Simulation summary

Q: What does DFT (r2SCAN) give for Na2ZrGe2O7 [P-1] (absolute temperature 300 K)?
A: The cubic anharmonic force as a percentage of the harmonic force at classical thermal displacements is 16, the percentage share of four-phonon interactions in the scattering of heat-conducting phonons is 24 and the coherence contribution to lattice thermal conductivity in percent is 38.

Task: estimate the r2SCAN+U result for corundum-type Co4Nb2O9 (absolute temperature 300 K).
Answer: cubic anharmonic force as a percentage of the harmonic force at classical thermal displacements 17, percentage share of four-phonon interactions in the scattering of heat-conducting phonons 8 and coherence contribution to lattice thermal conductivity in percent 16

Q: What does r2SCAN+rVV10 give for PtSe2O5 [C2/c] (absolute temperature 600 K)?
A: The cubic anharmonic force as a percentage of the harmonic force at classical thermal displacements is 21, the percentage share of four-phonon interactions in the scattering of heat-conducting phonons is 19 and the coherence contribution to lattice thermal conductivity in percent is 14.

Task: estimate the DFT (r2SCAN) result for Sc2GeO5 [C2/c] (absolute temperature 300 K).
Answer: cubic anharmonic force as a percentage of the harmonic force at classical thermal displacements 15, percentage share of four-phonon interactions in the scattering of heat-conducting phonons 3 and coherence contribution to lattice thermal conductivity in percent 8

Q: What does DFT (r2SCAN) give for KPt2S3 [R-3m] (absolute temperature 300 K)?
A: The cubic anharmonic force as a percentage of the harmonic force at classical thermal displacements is 16, the percentage share of four-phonon interactions in the scattering of heat-conducting phonons is 11 and the coherence contribution to lattice thermal conductivity in percent is 4.

Task: estimate the r2SCAN+rVV10 result for LaAuTe2 [Pbcm] (absolute temperature 300 K).
Answer: cubic anharmonic force as a percentage of the harmonic force at classical thermal displacements 22, percentage share of four-phonon interactions in the scattering of heat-conducting phonons 12 and coherence contribution to lattice thermal conductivity in percent 12

Q: What does r2SCAN+rVV10 give for Sr3Te2Se [P-3m1] (absolute temperature 300 K)?
A: The cubic anharmonic force as a percentage of the harmonic force at classical thermal displacements is 20, the percentage share of four-phonon interactions in the scattering of heat-conducting phonons is 14 and the coherence contribution to lattice thermal conductivity in percent is 2.

Q: What does DFT (r2SCAN) give for La4N2S3 [C2/c] (at 300 K)?
A: The cubic anharmonic force as a percentage of the harmonic force at classical thermal displacements is 15, the percentage share of four-phonon interactions in the scattering of heat-conducting phonons is 13 and the coherence contribution to lattice thermal conductivity in percent is 14.

Task: estimate the DFT (r2SCAN) result for CaBi(BO3)2 [R-3] (at 600 K).
Answer: cubic anharmonic force as a percentage of the harmonic force at classical thermal displacements 22, percentage share of four-phonon interactions in the scattering of heat-conducting phonons 15 and coherence contribution to lattice thermal conductivity in percent 22

Task: estimate the DFT (r2SCAN) result for half-Heusler ThNiSn (absolute temperature 600 K).
Answer: cubic anharmonic force as a percentage of the harmonic force at classical thermal displacements 19, percentage share of four-phonon interactions in the scattering of heat-conducting phonons 13 and coherence contribution to lattice thermal conductivity in percent 4

Task: estimate the DFT (r2SCAN) result for CdSbS2Cl [Pnma] (absolute temperature 300 K).
Answer: cubic anharmonic force as a percentage of the harmonic force at classical thermal displacements 19, percentage share of four-phonon interactions in the scattering of heat-conducting phonons 17 and coherence contribution to lattice thermal conductivity in percent 31

Task: estimate the r2SCAN+rVV10 result for Ba6TeSe5 [C2/m] (absolute temperature 300 K).
Answer: cubic anharmonic force as a percentage of the harmonic force at classical thermal displacements 20 and percentage share of four-phonon interactions in the scattering of heat-conducting phonons 13